Simulation summary

crystal, case, functional, remark, ⁷¹Ga C_Q [MHz]
low-density a-InGaZnO₄ (ρ = 4.75 g/cm³), "Ga atom (bonded to 5 O; 3.51 Å from the defect) at an O vacancy (charge 0; the missing O was bonded to 1 In, 1 Ga and 2 Zn; nearest metals Zn at 2.1 Å, Ga at 2.2 Å, In at 2.3 Å, Zn at 2.4 Å and Zn at 3.0 Å)", LAK on r2SCAN geometries, such values missed their lab check; a learned potential made the glass, 16.8